1. RuO(SO$_{4}$) (C2/c): HSE06 magnitude of the largest Ru magnetic moment within atomic spheres 0.80 Bohr magnetons
2. CoTeO$_{4}$ (P2$_{1}$/c): HSE06 magnitude of the largest Co magnetic moment within atomic spheres 2.64 Bohr magnetons
3. Fe$_{15}$Ge$_{8}$O$_{36}$ (P$\bar{1}$): HSE06 magnitude of the largest Fe magnetic moment within atomic spheres 4.03 Bohr magnetons, magnitude of the largest O magnetic moment within atomic spheres 0.15 Bohr magnetons
4. CuHfF$_{6}$ (Fm$\bar{3}$m): HSE06 magnitude of the largest Cu magnetic moment within atomic spheres 0.86 Bohr magnetons
5. Cu3PdO6 (P2/m): HSE06 magnitude of the largest Cu magnetic moment within atomic spheres 1.11 Bohr magnetons, magnitude of the largest O magnetic moment within atomic spheres 0.25 Bohr magnetons
6. Mg2VCl6 (C2/m): HSE06 magnitude of the largest V magnetic moment within atomic spheres 2.49 Bohr magnetons
7. FeAlTiO$_{5}$ (Cmc2$_{1}$): HSE06 magnitude of the largest Fe magnetic moment within atomic spheres 3.92 Bohr magnetons, magnitude of the largest O magnetic moment within atomic spheres 0.14 Bohr magnetons
8. Fe2VO4 (C2/m): HSE06 magnitude of the largest Fe magnetic moment within atomic spheres 3.78 Bohr magnetons, magnitude of the largest V magnetic moment within atomic spheres 1.49 Bohr magnetons
9. Tl$_{2}$CaCoF$_{6}$ (R$\bar{3}$m): HSE06 magnitude of the largest Co magnetic moment within atomic spheres 2.67 Bohr magnetons
10. Ba$_{2}$CoIr$_{3}$O$_{12}$ (C2/m): HSE06 magnitude of the largest Ir magnetic moment within atomic spheres 1.10 Bohr magnetons, magnitude of the largest Co magnetic moment within atomic spheres 1.04 Bohr magnetons, magnitude of the largest O magnetic moment within atomic spheres 0.26 Bohr magnetons
11. rhombohedral Na2CeCo3F12 (No. 166): HSE06 magnitude of the largest Co magnetic moment within atomic spheres 2.60 Bohr magnetons
12. Ba2RhIr3Sb4 (P-4m2): HSE06 magnitude of the largest Rh magnetic moment within atomic spheres 0.53 Bohr magnetons, magnitude of the largest Ir magnetic moment within atomic spheres 0.37 Bohr magnetons
13. Fr$_{2}$Cu$_{3}$SnF$_{12}$ (R$\bar{3}$m): HSE06 magnitude of the largest Cu magnetic moment within atomic spheres 0.82 Bohr magnetons
14. orthorhombic CuGeO3 (Pmma): HSE06 magnitude of the largest Cu magnetic moment within atomic spheres 0.76 Bohr magnetons
15. Ca$_{3}$Co$_{3}$(AsO$_{4}$)$_{4}$ (P2$_{1}$/c): HSE06 magnitude of the largest Co magnetic moment within atomic spheres 2.58 Bohr magnetons
16. Li2AgPdF6 (P1): HSE06 magnitude of the largest Pd magnetic moment within atomic spheres 0.62 Bohr magnetons, magnitude of the largest F magnetic moment within atomic spheres 0.11 Bohr magnetons
17. CaZnV$_{2}$O$_{6}$ (P$\bar{1}$): HSE06 magnitude of the largest V magnetic moment within atomic spheres 0.74 Bohr magnetons
18. dititanium trioxide (Immm): HSE06 magnitude of the largest Ti magnetic moment within atomic spheres 0.64 Bohr magnetons
19. YNi$_{2}$Sb (P6$_{3}$/mmc): HSE06 magnitude of the largest Ni magnetic moment within atomic spheres 0.33 Bohr magnetons
20. MgCoSn$_{2}$V$_{3}$(PO$_{4}$)$_{6}$ (P1): HSE06 magnitude of the largest Co magnetic moment within atomic spheres 2.62 Bohr magnetons, magnitude of the largest V magnetic moment within atomic spheres 1.53 Bohr magnetons
21. Na$_{3}$Tl$_{3}$FeBr$_{8}$ (C2/m): HSE06 magnitude of the largest Fe magnetic moment within atomic spheres 3.67 Bohr magnetons
22. RbTl2WF6 (C2/m): HSE06 magnitude of the largest W magnetic moment within atomic spheres 1.49 Bohr magnetons
23. YMnTeO$_{6}$ (C2/c): HSE06 magnitude of the largest Mn magnetic moment within atomic spheres 3.35 Bohr magnetons
24. BaMn$_{2}$CmO$_{5}$ (P4/mmm): HSE06 magnitude of the largest Cm magnetic moment within an atomic sphere 6.54 Bohr magnetons, magnitude of the largest Mn magnetic moment within atomic spheres 3.73 Bohr magnetons